Compound; System; Method; Remark; ΔE_seg for the lowest-energy segregation site, bulk NiSi₂ substitutional reference (negative = attractive) [eV]
Cl in place of Ni at the Σ = 5 (210) symmetric tilt grain boundary (tilt axis [001]) in fluorite NiSi₂; A = 1.30 nm² per solute; GGA-PBEsol; "not checked against measurements; the solute relaxes over 1 Å off that site"; -3.14